First-principles data

With r²SCAN with spin–orbit coupling, we obtain for holes in NaCuO2 (space group C2/m) (remark: The undoped crystal's own electrons and holes change the coefficient by 10 μV/K or more up to 10¹⁸ per cm³ at 600 K and up to 10¹⁹ at 900 K, and the second set's often at heavier doping and lower temperature too. Those values, of which some even have their sign reversed, hang on the gap, and on giving electrons and holes the same relaxation time. r2SCAN usually makes a gap too narrow. HSE06 gives these bands a gap of 2.52 eV) a Seebeck coefficient (1e+18 cm⁻³ doping, 600 K) of 749 μV/K, a Seebeck coefficient (1e+19 cm⁻³ doping, 600 K) of 664 μV/K, a Seebeck coefficient (1e+20 cm⁻³ doping, 600 K) of 467 μV/K and a Seebeck coefficient (1e+21 cm⁻³ doping, 600 K) of 270 μV/K. Calculations on p-type carriers in tetragonal Ca4AsPO (space group I4mm) with r²SCAN with spin–orbit coupling yield a Seebeck coefficient (1e+18 cm⁻³ doping, 600 K) of 626 μV/K, a Seebeck coefficient (1e+19 cm⁻³ doping, 600 K) of 429 μV/K, a Seebeck coefficient (1e+20 cm⁻³ doping, 600 K) of 242 μV/K and a Seebeck coefficient (1e+21 cm⁻³ doping, 600 K) of 102 μV/K. Calculations on conduction-band electrons in tetragonal SrAu2O4 (space group I41/a) with r²SCAN with spin–orbit coupling yield a Seebeck coefficient (1e+18 cm⁻³ doping, 600 K) of -734 μV/K, a Seebeck coefficient (1e+19 cm⁻³ doping, 600 K) of -535 μV/K, a Seebeck coefficient (1e+20 cm⁻³ doping, 600 K) of -337 μV/K and a Seebeck coefficient (1e+21 cm⁻³ doping, 600 K) of -143 μV/K. Calculations on electrons in AgIn2SbTe2 (space group I-4m2) with HSE06 with spin–orbit coupling yield a Seebeck coefficient (1e+18 cm⁻³ doping, 600 K) of -201 μV/K and a Seebeck coefficient (1e+19 cm⁻³ doping, 600 K) of -89 μV/K.